Computed values

- SrGaF5 (Immm): GGA-PBEsol electron effective mass 0.58 m_e
- Ca3SnF2 (Cmcm, orthorhombic), under an applied pressure of 1 GPa: r²SCAN (remark: doubtful) electron effective mass 0.67 m_e
- AuS2Cl (C2221), +0.5% uniaxial strain along [100]: PBEsol+D3 electron effective mass 0.44 m_e
- MgSn2Cl6 (C2/m, monoclinic): HSE electron effective mass 0.61 m_e
- GaAl5P5As (P3m1, trigonal): vdW-DF3-opt1 electron effective mass 0.33 m_e
- BaF2 (P63/mmc): r2SCAN+D3(BJ) electron effective mass 0.60 m_e
- B8 BaO, under an applied pressure of 16 GPa: TASK electron effective mass 0.45 m_e [measured: BaO (phase not stated) at ambient pressure: electron mass = 0.59 m_e (600 K, Hall mobility)]
- Rb3ReO4 (Imm2, orthorhombic), constrained to the Cs3ReO4 lattice: HSE electron effective mass 1.83 m_e
- NaIn2Br3 (C2/m), C2 order with 50% unlike pairs: r²SCAN electron effective mass 0.41 m_e
- BaSnF6 (Fm-3m, cubic), +1.6% (111) biaxial strain: r²SCAN electron effective mass 0.73 m_e
- FrK2AgAu2Sb2 (C2/m, monoclinic): r2SCAN+SOC electron effective mass 0.25 m_e
- POBr3 (Pmn2_1, orthorhombic): HSE06+D3 electron effective mass 1.23 m_e
- Cd2Zn2S3Se (R3m): GGA-PBEsol electron effective mass 0.12 m_e
- Mg4Cd4S7Se (P3m1, trigonal), constrained to the Mg4Zn4S7Se lattice: HSE electron effective mass 0.23 m_e
- In2GaAlO6 (Cm, monoclinic), +1% (010) biaxial strain: GGA-PBEsol electron effective mass 0.22 m_e
- ScCsSe2O8 (P-3m1, trigonal): GGA-PBEsol electron effective mass 0.63 m_e
- HfTi2SiO8 (Pmmn, orthorhombic): TPSS (remark: doubtful) electron effective mass 1.40 m_e
- demicheleite-(Br) (BiSBr) (Pnma): r2SCAN+D3(BJ) electron effective mass 0.43 m_e
- NaCuHgSiS4 (I-4, tetragonal): GGA-PBEsol electron effective mass 0.18 m_e
- C10H10Ru (Pnma, orthorhombic), shear strain of +1.5% between the [100] and [001] directions: LAK electron effective mass 1.19 m_e
- SrTaNO2 (Pmc2_1, orthorhombic), +1% [010] uniaxial strain: GGA-PBEsol electron effective mass 0.51 m_e
- beta-SnS (Cmcm, orthorhombic), +2% biaxial strain parallel to (010), zero out-of-plane strain: optB88-vdW electron effective mass 0.24 m_e [measured: unstrained SnS (Pnma): electron mass = 0.45 m_e (density-of-states, approximate)]
- C4H9PO4Te (Pc, monoclinic): rVV10 (remark: doubtful) electron effective mass 2.18 m_e
- CeNF (R-3m, rhombohedral): GGA-PBEsol (remark: doubtful: the result may have an error that comes from the set-up or the analysis) electron effective mass 5.83 m_e